Compound	Space group	Theory	Result
C15H11BrO	P-1, #2	r2SCAN+rVV10	electron occupation of the 2p subshell per carbon atom 2.8; DOS-weighted average of E − E_VBM over occupied C 2p states -4.59 eV; electron occupation of the 1s subshell per hydrogen atom 0.7; DOS-weighted average of E − E_VBM over occupied H 1s states -5.61 eV; electron occupation of the 2p subshell per oxygen atom 4.6; DOS-weighted average of E − E_VBM over occupied O 2p states -2.90 eV
CuHF3	P21/c	r2SCAN+U	electron occupation of the 3d subshell per copper atom 9.1; DOS-weighted average of E − E_VBM over occupied Cu 3d states -2.56 eV; electron occupation of the 1s subshell per hydrogen atom 0.3; DOS-weighted average of E − E_VBM over occupied H 1s states -6.90 eV; electron occupation of the 2p subshell per fluorine atom 5.7; DOS-weighted average of E − E_VBM over occupied F 2p states -2.93 eV
AuLa7Br12	P-1, #2	r2SCAN+rVV10	electron occupation of the 5d subshell per lanthanum atom 1.9; DOS-weighted average of E − E_VBM over occupied La 5d states -3.11 eV; electron occupation of the 4f subshell per lanthanum atom 0.2; DOS-weighted average of E − E_VBM over occupied La 4f states -3.07 eV; electron occupation of the 5d subshell per gold atom 9.3; DOS-weighted average of E − E_VBM over occupied Au 5d states -5.20 eV
C9H14N2O6	P21, #4	r2SCAN+rVV10	electron occupation of the 2p subshell per carbon atom 2.5; DOS-weighted average of E − E_VBM over occupied C 2p states -5.39 eV; electron occupation of the 1s subshell per hydrogen atom 0.6; DOS-weighted average of E − E_VBM over occupied H 1s states -5.89 eV; electron occupation of the 2p subshell per oxygen atom 4.7; DOS-weighted average of E − E_VBM over occupied O 2p states -3.53 eV
AuCu2Cs2I6	C2/m, #12	r2SCAN+rVV10	electron occupation of the 5p subshell per iodine atom 5.4; DOS-weighted average of E − E_VBM over occupied I 5p states -2.60 eV
SnZnTi6	Pm-3, #200	DFT-r2SCAN	electron occupation of the 5p subshell per tin atom 3.3; EF-referenced center of mass of the occupied Sn 5p partial DOS -3.27 eV
Sr2Zn3F10	C2/m	DFT-r2SCAN	electron occupation of the 3d subshell per zinc atom 10; DOS-weighted average of E − E_VBM over occupied Zn 3d states -3.06 eV; electron occupation of the 2p subshell per fluorine atom 5.8; DOS-weighted average of E − E_VBM over occupied F 2p states -2.73 eV
Bi2In2Y5	Cmce, #64	r2SCAN+rVV10	electron occupation of the 4d subshell per yttrium atom 2.0; EF-referenced center of mass of the occupied Y 4d partial DOS -2.06 eV; electron occupation of the 5s subshell per indium atom 1.1; EF-referenced center of mass of the occupied In 5s partial DOS -5.89 eV; electron occupation of the 5p subshell per indium atom 2.6; EF-referenced center of mass of the occupied In 5p partial DOS -1.78 eV
C28H26Cl6N4Pt	P-1, #2	r2SCAN+rVV10	electron occupation of the 2p subshell per carbon atom 2.8; DOS-weighted average of E − E_VBM over occupied C 2p states -4.81 eV; electron occupation of the 3p subshell per chlorine atom 5.4; DOS-weighted average of E − E_VBM over occupied Cl 3p states -1.57 eV
Ir2SmB2	Fddd, #70	DFT-r2SCAN	electron occupation of the 5d subshell per samarium atom 2.0; EF-referenced center of mass of the occupied Sm 5d partial DOS -3.35 eV; electron occupation of the 5d subshell per iridium atom 7.8; EF-referenced center of mass of the occupied Ir 5d partial DOS -4.17 eV; electron occupation of the 2p subshell per boron atom 2.5; EF-referenced center of mass of the occupied B 2p partial DOS -4.61 eV
LaZn2Si2	P4/mmm	DFT-r2SCAN	electron occupation of the 5d subshell per lanthanum atom 2.6; EF-referenced center of mass of the occupied La 5d partial DOS -2.98 eV; electron occupation of the 4f subshell per lanthanum atom 0.2; EF-referenced center of mass of the occupied La 4f partial DOS -1.70 eV; electron occupation of the 3d subshell per zinc atom 9.9; EF-referenced center of mass of the occupied Zn 3d partial DOS -8.00 eV
In3AgPdIrY3	P-6, #174	DFT-r2SCAN	electron occupation of the 4d subshell per silver atom 9.7; EF-referenced center of mass of the occupied Ag 4d partial DOS -5.55 eV; electron occupation of the 5s subshell per indium atom 1.2; EF-referenced center of mass of the occupied In 5s partial DOS -5.87 eV; electron occupation of the 5p subshell per indium atom 2.3; EF-referenced center of mass of the occupied In 5p partial DOS -2.44 eV
Ca3Cu4	Cmcm	DFT-r2SCAN	electron occupation of the 3d subshell per copper atom 9.8; EF-referenced center of mass of the occupied Cu 3d partial DOS -3.04 eV
Al6GaZn	P4/mmm, #123	DFT-r2SCAN	electron occupation of the 3d subshell per zinc atom 9.9; EF-referenced center of mass of the occupied Zn 3d partial DOS -7.98 eV; electron occupation of the 4s subshell per gallium atom 1.1; EF-referenced center of mass of the occupied Ga 4s partial DOS -5.90 eV; electron occupation of the 4p subshell per gallium atom 2.2; EF-referenced center of mass of the occupied Ga 4p partial DOS -4.38 eV
Cs2HgBiH	P21/m	r2SCAN+rVV10	electron occupation of the 6p subshell per bismuth atom 4.4; DOS-weighted average of E − E_VBM over occupied Bi 6p states -0.86 eV; electron occupation of the 1s subshell per hydrogen atom 1.5; DOS-weighted average of E − E_VBM over occupied H 1s states -3.55 eV
PtIrSc2	P4/mmm, #123	DFT-r2SCAN	electron occupation of the 3d subshell per scandium atom 1.8; EF-referenced center of mass of the occupied Sc 3d partial DOS -3.14 eV; electron occupation of the 5d subshell per iridium atom 8.1; EF-referenced center of mass of the occupied Ir 5d partial DOS -3.00 eV; electron occupation of the 5d subshell per platinum atom 9.0; EF-referenced center of mass of the occupied Pt 5d partial DOS -3.99 eV